Formula	Space group	System	Functional	Remark	Result
•Ga≡N3 defect near the interface of SiO₂ on polar-face Al₀.₂₅Ga₀.₇₅N	-	0.6 Å into the Al0.25Ga0.75N from interface 1, the metal face, (0001), of Al0.25Ga0.75N against SiO2, total charge 0, reaction: among the atoms of Ga-H + NH3, a step that breaks Ga-H, Ga-O and N-H and forms Al-N, Al-H, Ga-O and H-H	HSE06 + transition-state theory with a kT/h prefactor	one path at one site in one model; a more direct path may be much lower; the H2 is bound to the site; not checked against measurements	log10 of the zero-point-corrected forward rate per second (at 125 °C) -10.7; log10 of the zero-point-corrected forward rate per second (at 400 °C) -0.8; log10 of the zero-point-corrected reverse rate per second (at 125 °C) 3.1; log10 of the zero-point-corrected reverse rate per second (at 400 °C) 7.3
Al₂MgO₄ spinel	Fd-3m, #227	Sb at the Al position (Sb_Al)	r2SCAN with HSE06 band edges	such peaks were too low in GaN	emission peak if radiative (hole capture at charge 0) 2.61 eV
interstitial F in amorphous Ga-Zn oxide (Ga:Zn = 2:1)	-	at a site where it rests at charge -1 as a fluoride ion, with F bonded to Ga at 1.89 Å, Zn at 2.16 Å, Fermi level at the conduction band minimum, against ½F2	HSE06 (relaxed in HSE06)	a learned potential made the glass; not checked against measurements; one site in one model	formation energy (charge -1) -3.31 eV
SiH₂Cl₂ adsorbed on Si-terminated tetragonal WSi₂(112) precovered with 4.8 CH₃ per nm²	-	supercell area of 1.24 nm²	rev-vdW-DF2	-	Cl-Si bond length within the adsorbate 2.06 Å; longest Si-H bond length within the adsorbate 1.49 Å
Mg_n (n = 5) on bare rutile-phase TiO₂(110)	-	lowest total energy among the structures sampled, no cluster-surface reaction	rev-vdW-DF2	the same calculation in r2SCAN+rVV10 missed its lab check; a larger cell may hold a lower, longer shape; depends on the slab's thickness	binding energy per atom against isolated adatoms (positive if bound) -0.30 eV; energy to detach one atom as an isolated adatom -0.67 eV; energy per atom relative to the bulk metal -0.50 eV; binding energy per atom against free atoms (positive if bound) 1.87 eV; energy to split into adsorbed clusters of 3 and 2 atoms -1.23 eV
a-In-Zn-O (cation ratio In:Zn = 2:1)	-	In atom (bonded to 6 O; to 4 O without the defect; 3.94 Å from the defect) at an O vacancy holding one H (charge +1; as H on metal; the missing O was bonded to 3 In; nearest metals In at 2.0 Å, In at 2.3 Å, In at 3.4 Å, In at 3.6 Å and In at 3.8 Å)	r²SCAN	not checked against measurements; a learned potential made the glass; without the cell's charged background, about 0.2 eV higher per unit of positive charge; with the core hole its sign may differ	initial-state In 1s binding-energy shift (relative to its element's mean in the defect-free film) -0.13 eV; initial-state In 1s binding-energy shift (relative to the same atom without the defect) -0.29 eV
Pb(C₂H₄NO₂)(H₂O)₃+ + C₂H₄NO₂- = Pb(C₂H₄NO₂)₂ + 3 H₂O (in aqueous solution)	-	ligand, in any protonation state: glycinate	PBE0-D3(BJ)/SMD//B3LYP-D4 with no outer waters	the same calculation in ωB97M-V/SMD missed its lab check; the method's mean absolute error on like measurements is 10.0 log units	log10 of the binding constant at 25 °C 10.9
H₂* → 2 H* on Si-terminated tetragonal MoSi₂(112) with 8.1 Cl atoms per nm² preadsorbed	-	supercell area of 1.24 nm²	RPBE//rev-vdW-DF2	the layer has a lower arrangement that the search missed; the surface itself rearranges; counts from the reactant's rearranged layer; may include a further rebuilding of the surface; DFT didn't follow the whole path; it binds differently on the clean surface	energy of the transition state less that on the clean surface, both relative to the gas 0.39 eV
Fe_In near the a-HfO₂/a-In₂O₃ interface	-	in the amorphous In₂O₃, 3.0 Å away from interface 1	HISS	one site in one model; shallow levels aren't counted; includes a wider rearrangement of the stack	stable charge with the Fermi level at the VBM of amorphous In2O3 3 e; stable charge with the Fermi level at the CBM of amorphous In2O3 0.00 e
the reaction Hf(MeCp)2(NH2)* → Hf(MeCp)2(NH)* + H* on Hf/N-terminated HfN(100)	-	-	harmonic transition-state theory on optB88-vdW//rev-vdW-DF2	the same calculation in rev-vdW-DF2 missed its lab check on barriers; an adsorbate's ring lies on the surface, and has nearly left its metal	log10 of the backward rate constant in s⁻¹ (300 °C, per site at unit coverages) -6.9
cubic diamond (C)	-	substitutional In (In_C), charge 0, spin 1/2, about C3v symmetry, nucleus: C with 4 C at 1.52 to 1.55 Å, 5.41 Å from the atom with the most spin, mean of 3 alike	HSE06	-	isotropic ¹³C hyperfine coupling a 5.25 MHz; axial ¹³C hyperfine coupling b (A∥ = a + 2b) 1.22 MHz; net spin on the atom (in its Voronoi cell) 0.008 electrons; net s spin on the atom (in its PAW sphere) 0.001 electrons; net p spin on the atom (in its PAW sphere) 0.005 electrons
NiSi₂	Fm-3m, #225	Os dissolved, chemical-potential range limited by precipitation of the pure elements or by vacancies forming spontaneously, without other compounds as competing phases	PBEsol on r2SCAN geometries	not checked against measurements	equilibrium activation energy of diffusion as an interstitial, from its most stable site (Ni-rich) 4.75 eV; equilibrium activation energy of diffusion as an interstitial, from its most stable site (Si-rich) 6.11 eV
bare Si(001)-2×1	-	band of the wag of GeH2 bonded to two Ge (one mode per cell) at the reacting site after the step Ge2H6(g) → Ge2H5* + H* (at neighbouring atoms of two dimers in one row (bare Si and bare Ge)), 2.4 nm² surface cell	r2SCAN+rVV10	the product may have lower forms	harmonic wavenumber 593 cm-1; harmonic wavenumber with D in place of H 425 cm-1
InAs(110) surface without adsorbates	-	reaction Si (adatom) + In (top layer) → Si (top layer) + In (adatom) (an adatom's exchange into the top layer), 1.57 nm² supercell	HSE06-D3(BJ)//r2SCAN+rVV10	not checked against measurements	activation barrier (largest rise from a minimum to a saddle) 0.49 eV; reverse barrier (largest rise from a minimum to a saddle) 1.63 eV
amorphous In-Ga-Zn oxide (In:Ga:Zn = 2:3:1)	-	O atom (bonded to 2 In and 1 Ga; 3.47 Å from the defect) at an O vacancy holding one H (charge +1; as H on metal; the missing O was bonded to 2 In and 2 Ga; nearest metals Ga at 1.9 Å, Ga at 2.2 Å, In at 2.4 Å, In at 2.4 Å and Zn at 3.5 Å)	LAK on r2SCAN geometries	such values missed their lab check; a learned potential made the glass	quadrupole coupling C_Q of ¹⁷O 5.92 MHz
Hf₀.₅Zr₀.₅O₂ (tetragonal, P42/nmc) with 6.25% of the anions replaced by Se	-	unstressed, disorder represented by a single Hf₁₆Zr₁₆O₆₀Se₄ quasirandom cell	r2SCAN+rVV10	this method missed its lab check; the tetragonal cell is distorted, and is tetragonal only on average; linear only in small fields	mean static permittivity (at fixed strain) 42.4; lowest principal static permittivity (at fixed strain) 21.1; middle principal static permittivity (at fixed strain) 45.8; highest principal static permittivity (at fixed strain) 60.4
C_O accompanied by added H near the interface of an a-SiO₂ layer on a-InGaZnO₄ (model #2)	-	in the amorphous InGaZnO₄, 1.9 Å away from interface 1	HSE06	one site in one model	net spin moment (charge state +1) 0.00 μB
SiH₂I₂(a) → SiHI₂(a) + H(a) on Si-terminated Mo₃Si(110) predosed to a coverage of 7.4 Br atoms/nm²	-	supercell area of 1.35 nm²	harmonic transition-state theory on optB88-vdW//rev-vdW-DF2	the same calculation in rev-vdW-DF2 missed its lab check on clean surfaces' barriers; the layer rearranges into a higher form than its reference, and a lower one may exist; an adsorbed state may be short-lived; only an estimate, as no saddle converged	log10 of the backward rate constant in s⁻¹ (300 °C, per site at unit coverages) 11.0
partially F-terminated AlN(0001) (three F to every four top Al atoms)	-	surface Al atom (bonded to F and 3 N; 1.7 Å below the adsorbate-free surface's top heavy atom) beside intact adsorbed AlMe2Cl, areal coverage of 1.00 per square nanometer	r2SCAN on r2SCAN+rVV10 geometries	the slab has an unscreened polarization field; at best metastable, as a reacted form is lower; a bond of the surface opens	Bader charge of Al (ground state) 2.43 e; Bader charge of Al (with the core hole, counting its charge) 2.77 e
a-Ga-Zn-O (cation ratio Ga:Zn = 1:2)	-	O atom (bonded to 4 Zn; to 1 Ga and 3 Zn without the defect; 3.96 Å from the defect) at interstitial H (charge -1; as a hydroxyl; nearest metals Ga at 2.3 Å, Ga at 2.5 Å, Ga at 2.5 Å, Zn at 3.0 Å and Zn at 3.5 Å)	r²SCAN	such values missed their lab check; a learned potential made the glass; metals trap two of the electrons, and in HSE06 such forms are almost never as stable as charge +1	quadrupole coupling C_Q of ¹⁷O -0.84 MHz; field-gradient asymmetry η 0.80
interstitial H near the interface of Al2O3 on In0.5Ga0.5As(110)	-	0.3 Å into the amorphous Al2O3 from interface 2, the lower (110) face of In0.5Ga0.5As against Al2O3, bonded to 1 As at charge +1, bonded to 1 As at charge -1	TASK	one site in one model; shallow levels aren't counted	stable charge with the Fermi level at the VBM of In0.5Ga0.5As 1 e; stable charge with the Fermi level at the CBM of In0.5Ga0.5As 0.00 e
MIM capacitor of t-phase (P42/nmc) Hf₀.₅Zr₀.₅O₂ (100) with its Ta-terminated TaN(111) top and bottom electrodes shorted	-	8 cation planes thick, ordered alloy, clamped to the polar phase's lattice, pseudocubic indices, fourfold axis in the plane along the polar phase's long axis, rock-salt TaN strained to fit the film, abrupt single-domain model	RPBE on r2SCAN+rVV10 geometries	not checked against measurements; some inner layers became distorted; an electrode reconstructed; rough, as the potential in the film isn't linear	out-of-plane electric field in the film (magnitude) 0.4 MV/cm
a-In-Zn-O (cation ratio In:Zn = 1:3)	-	In atom (with a share of the trapped electrons; neighbours O at 2.14, 2.16, 2.17 and 2.22 Å; nearest metal In at 2.93 Å; 1.98 Å from the defect) at an O vacancy (charge 0; the missing O was bonded to 2 In and 1 Zn; nearest metals In at 2.0 Å, In at 2.1 Å, Zn at 2.6 Å, Zn at 2.8 Å and Zn at 3.4 Å)	r2SCAN ΔSCF	not checked against measurements; a learned potential made the glass; it may ionize in a larger cell	core-level In 3d binding-energy shift (relative to its element's mean in the defect-free film) -0.52 eV
Ni3Si	Pm-3m	interstitial S, most stable site, S next to 6 Ni and 2 Si	r²SCAN	rough, from a coarse k-mesh	relaxation volume 21.1 Å³
the reaction Al(Me-amd)(CH3)2* → Al(CH3)2* + Me-amd* on Co(0001)	-	Me-amd: N,N'-dimethylacetamidinate	RPBE//rev-vdW-DF2	the reactant is unbound in this method, so this means little	activation barrier from the adsorbed reactant 0.35 eV
bare W(110)	-	band of the symmetric W-C stretch of C bonded to O and three W (one mode per cell) at the reacting site after the step Mo(CO)6 → Mo(CO)5* + CO*, 1.1 nm² cell	r2SCAN+rVV10	such values missed their lab check in r2SCAN+rVV10; the product may have lower forms	harmonic wavenumber 562 cm-1
decomposition of adsorbed SiH₃SiH₂SiH₂ to adsorbed SiH₂SiH₂ and adsorbed SiH₃ on Co/Si-terminated CoSi₂(110)	-	-	optB88-vdW//rev-vdW-DF2	the same calculation in rev-vdW-DF2 missed its lab check; a bond is so stretched that an adsorbate may be little more than its pieces; the barrier may be far too high, as the path may not begin at the reactant's lowest pose; no saddle, as the path falls straight to the products	energy of the proposed path's top above the adsorbed reactant 0.39 eV
monoclinic ZrO2	P21/c	C on O's site next to La on Zr's site, charge 0, spin 1/2, on the O site with 4 Zr at a mean 2.21 Å, about C1 symmetry, nucleus: Zr with 6 O at 2.03 to 2.22 Å and 1 C at 2.54 Å, 2.54 Å from the atom with the most spin	DD-PBE0 on HSE06 geometries	the isotropic part lacks core polarization	axial ⁹¹Zr hyperfine coupling b (A∥ = a + 2b) -12.0 MHz
SiO₂ on Si₀.₇₅Ge₀.₂₅(001) pseudomorphic to Si	-	Si dangling bond (backed by two Si and one Ge, a model of the Pb1 centre) near the interface, 1.0 Å into the Si0.75Ge0.25 from interface 1, total charge 0, reaction: Si-H → H in one of that atom's back bonds	RPBE + transition-state theory with a kT/h prefactor	one path at one site in one model; the same calculation in HSE06 missed its lab check	log10 of the zero-point-corrected forward rate per second (at 125 °C) -9.6; log10 of the zero-point-corrected forward rate per second (at 400 °C) -0.2
gas-phase silylation Mo(CH2CHCH2)Cp(CO)2 + SiH2Cl2 → Mo(SiHCl2)Cp(CO)2 + CH3CHCH2	-	-	ωB97X-D3(BJ)	-	Mo-C distance (reacting bond in the first reactant) 2.20 Å; Mo-C Mayer bond order (reacting bond in the first reactant) 1.98; Hirshfeld charge on the Mo in the first reactant 0.38 e; H-Si distance (reacting bond in the second reactant) 1.47 Å; H-Si Mayer bond order (reacting bond in the second reactant) 0.94
CH₃CHCH₂(a) → CH₃CCH₂(a) + H(a) on the Al-terminated (100) face of NiAl	-	-	optB88-vdW//rev-vdW-DF2	not checked against measurements	reaction energy (each species adsorbed separately) 0.11 eV
reaction Ru(tmm)(CO)3* → Ru(CH2C(CH)CH2)(CO)3* + H* on Al/Ru-terminated RuAl(110)	-	tmm: trimethylenemethane	harmonic transition-state theory on rev-vdW-DF2	this method missed its lab check on barriers	log10 of the reaction probability per collision from the gas (300 °C) 0.0